Calculated properties

orthorhombic Ni1 Si1 (space group #62), defect complex of Al_Si with off-centre N_Ni, MnP type structure, 96-site supercell; RPBE on rescaled r²SCAN geometries (remark: not checked against measurements; may include binding to the vacancy beside N; the interaction reaches far, so further shells and periodic images may matter); E_b of the most stable configuration found (E_b > 0 for attraction) 0.377 eV
Ru (space group P63/mmc), Mn-N pair (Mn on Ru's site and interstitial N), 96-site supercell; RPBE on rescaled r²SCAN geometries (remark: not checked against measurements; the functionals find different magnetic states); E_b of the most stable configuration found (E_b > 0 for attraction) 0.522 eV
Mo (space group Im-3m), Al-B pair (Al on Mo's site and interstitial B), 108-site supercell, 2.21 Å apart, sharing 4 host neighbours, B beside 5 Mo; r2SCAN meta-GGA (remark: not checked against measurements; too high if a lone guest has a lower form; the interaction reaches far, so further shells and periodic images may matter); binding energy (positive for attraction) -0.310 eV
one Re atom on free-standing monolayer 1H-MoSe2 with two Se vacancies, one in each face and as close as they can be; HSE06+rVV10 on r²SCAN+rVV10 geometries (remark: the same calculation in r2SCAN+rVV10 missed its lab check); −ΔE_ads at the most stable site, relative to the free atom 4.96 eV; relative energy of the permeation transition state (reference: isolated atom) -3.67 eV; relative energy of the deepest site (zero: adatom on pristine sheet) -3.95 eV; saddle-point energy for permeation through the sheet, relative to an adatom on the pristine sheet -2.66 eV
one Ti atom on free-standing pristine monolayer 1H-MoS2, at 4% biaxial tension; rev-vdW-DF2 on r²SCAN+rVV10 geometries (remark: the same calculation in r2SCAN+rVV10 missed its lab check); −ΔE_ads at the most stable site, relative to the free atom 3.40 eV
single Cd atom on freestanding monolayer 1H-MoSe2 with one Mo and its six coordinating Se atoms removed; rev-vdW-DF2 on r²SCAN+rVV10 geometries (remark: the same calculation in r2SCAN+rVV10 missed its lab check; the empty opening is metastable); −ΔE_ads at the most stable site, relative to the free atom 3.06 eV; relative energy of the deepest site (zero: adatom on pristine sheet) -2.89 eV
one P atom on a free-standing h-BN sheet one atomic layer thick with a hole made by removing one six-membered ring, its 6 edge atoms each bearing a single H; rev-vdW-DF2 on r²SCAN+rVV10 geometries (remark: barely checked against measurements; a lower state that displaces an atom of the sheet isn't counted); energy required to remove the atom from its most stable site to the free-atom state 0.61 eV; change in adsorption energy from the pristine sheet to the deepest site, negative if more strongly bound -0.45 eV
cubic Cu (space group #225), pair of substitutional iridium (replacing copper) and interstitial oxygen atoms, 108-site supercell; PBEsol on rescaled r²SCAN geometries (remark: not checked against measurements); E_b of the most stable configuration found (E_b > 0 for attraction) -0.010 eV